At the HSE06 level, a (001)-oriented surface of Sb2 Sr1 Zn1 [#62] (film thickness 11.0 Å) shows a calculated VBM–CBM gap of 0.00 eV.

According to HISS, a (11-20)-oriented surface of ordered Cd0.2Zn0.8S0.4Se0.6 [#160] (film thickness 7.9 Å) has a calculated VBM–CBM gap of 3.33 eV.

At the HSE06 level, a (001)-oriented surface of pyrite-type PbO2 (film thickness 10.8 Å) shows a calculated VBM–CBM gap of 1.00 eV. In the lab, bulk PbO2 (β, P42/mnm) shows an optical gap of 1.7 eV.

According to GGA-PBEsol, TiSi2C3 [P3m1] has a calculated VBM–CBM gap of 1.22 eV.

According to HSE06, Cs2HfCl4Br2 [C2/m] has a calculated VBM–CBM gap of 5.04 eV.

According to r²SCAN+SOC, a (010)-oriented surface of Ba1 Ge2 Ru2 [#70] (film thickness 10.5 Å) has a calculated VBM–CBM gap of 0.00 eV.

At the TASK level, a (010)-oriented surface of As1 Sb3 Sc6 Se2 [#12] (film thickness 11.8 Å) shows a calculated VBM–CBM gap of 0.00 eV.

According to GGA-PBEsol, a (010)-oriented surface of Co2 Ge4 La3 [#12] (film thickness 4.2 Å) has a calculated VBM–CBM gap of 0.00 eV.